| formula | system | method | remark | strontium segregation energy relative to the mid-slab position, negative values favorable [eV per Sr] |
|---|---|---|---|---|
| a free-standing (111) film of 6 cation layers cut from polar orthorhombic (Pca21) ZrO2 | polar axis c, with 1 × (OH⁻ added on the positive face and H⁺ added on the negative face), doped with 1 Sr for Zr and 1 O vacancy per 46 Å² cell, dopants in the outermost cation layer at the polarization's negative face | PBEsol on r2SCAN+rVV10 geometries | the same calculation in r2SCAN+rVV10 missed its lab check; includes a lasting rearrangement of the host; the doped film is only metastable with the dopants in the middle | -2.256 |